Computed values

crystal; space group; functional; density ρ [g/cm³]; E_coh per atom [eV per atom]
CaMn5As4; P-3m1; r2SCAN meta-GGA; 5.08; 3.63